1. La2Cu4Zn5 in Fmmm, (133) surface: r²SCAN surface energy 1.20 J/m²
2. full-Heusler Fe$_{2}$MnGe: r²SCAN density 8.19 g/cm³, energy above competing phases 132 meV/atom, cohesive energy 4.10 eV/atom, states at Fermi level 0.58 per eV per atom
3. RbNbCl$_{6}$ in C2/c: a photodiode's simulation (drift-diffusion, with HSE06's gap and AMSET on r²SCAN's bands) photodiode bandwidth 0.05 GHz, bandwidth-efficiency product 0.05 GHz, saturation current density 2.3 A/cm², quantum efficiency at 355 nm 100 %
4. Sr$_{2}$MgAs$_{2}$ in Ibam, temperature: 300: Boltzmann equation in the hybrid HSE06 mean lattice thermal conductivity at 300 K by the Boltzmann equation in HSE06 2.28 W/(m K), lattice thermal conductivity in its worst direction at 300 K by the Boltzmann equation in HSE06 1.83 W/(m K), ratio of the best direction's lattice thermal conductivity to the worst's at 300 K by the Boltzmann equation in HSE06 1.52, mean width of the phonons, as a share of their frequency, at 300 K by the Boltzmann equation in HSE06 1.96 %, share of the lattice thermal conductivity that is tunnelling between modes at 300 K by the Boltzmann equation in HSE06 7.31 %
5. Y$_{4}$GaTe$_{3}$ in P2/c: r²SCAN+rVV10, from the optical spectrum plasma energy of the free electrons 2.99 eV
6. NbMoTe$_{4}$ in P-6m2, gap: HSE06, wavelength: 365, period: 100, width: 30, height: 250: Meep, on r²SCAN wire-grid extinction ratio at 365 nm 66.5 dB, wire-grid transmittance at 365 nm 45 %
7. Cr3GaC2 in P63/mmc: r²SCAN largest atomic moment 1.85 μB, magnetisation 0.41 T, size of the spin polarisation at Fermi level 13 %, lead of parallel spins over the best other order -36 meV per magnetic atom
8. GeSbTe3 in R-3: vdW-DF-cx density 6.08 g/cm³, energy above competing phases 29 meV/atom, states at Fermi level 0.01 per eV per atom
9. orthorhombic chromium orthovanadate in Cmcm, temperature: 300: HSE share of the heat-carrying phonons' scattering that is by four-phonon collisions at 300 K by the Boltzmann equation in HSE06 3.2 %, free path beyond which half of the heat is carried at 300 K by the Boltzmann equation in HSE06 74.8 nm
10. Al4SbAs3 in P-43m: Boltzmann equation in r²SCAN+rVV10 ratio of the best direction's lattice thermal conductivity to the worst's at 300 K by the Boltzmann equation in r2SCAN 1.00, lattice thermal conductivity in its worst direction at 300 K by the Boltzmann equation in r2SCAN 52.79 W/(m K), mean width of the phonons, as a share of their frequency, in r2SCAN with dispersion forces at 300 K 0.2 %, mean lattice thermal conductivity at 300 K by the Boltzmann equation in r2SCAN 52.79 W/(m K)
11. Cs$_{2}$HgAsI$_{6}$ in Fm-3m: r²SCAN+rVV10 formation energy -0.86 eV per atom
12. Gd$_{2}$OsAg in P4/mmm: r²SCAN density 11.38 g/cm³, energy above competing phases 4 meV/atom, cohesive energy 5.00 eV/atom, states at Fermi level 0.49 per eV per atom
13. dizirconium silicide (211) surface in I4/mcm: r²SCAN+rVV10 work function 4.08 eV
14. Cu$_{2}$InAlSe$_{2}$S$_{2}$ in P1: r²SCAN bulk modulus 73 GPa
15. SrPd$_{6}$Sn$_{4}$ (11-22) surface in P-6m2: r²SCAN+rVV10 surface energy 1.22 J/m²
16. NdCoAl4 in Pmma: Meep, on r²SCAN contrast of the mask's dense lines 91.7 %, mask's difference in best focus between two pitches 12.6 nm
17. Ho5Pt2Te2 in Cmcm: HSE (remark: 4f moments left out) magnetic moment 0.00 μB per atom
18. Cr$_{3}$BO$_{6}$ in Pnma: r²SCAN shear modulus 123 GPa, Young's modulus 310 GPa
19. Ca$_{2}$PtO$_{4}$ in I4/mmm: r²SCAN shear modulus 71 GPa, Young's modulus 184 GPa
20. AgCo$_{4}$InSe$_{8}$ in F-43m: r²SCAN magnetic moment 0.00 μB per atom
21. FePt$_{8}$ in I4/mmm: r²SCAN largest atomic moment 3.58 μB, magnetisation 0.51 T, size of the spin polarisation at Fermi level 4 %, lead of parallel spins over the best other order 44 meV per magnetic atom
22. Mg$_{2}$HgTe$_{3}$ in Imm2: DD-r²SCANH with spin-orbit coupling calculated band gap 2.20 eV
23. Ca$_{2}$AuCd$_{5}$ in Amm2, no spin: r²SCAN formation energy -0.38 eV per atom
24. wolframite-type GaTaO4 in P2/c: r²SCAN magnetic moment 0.00 μB per atom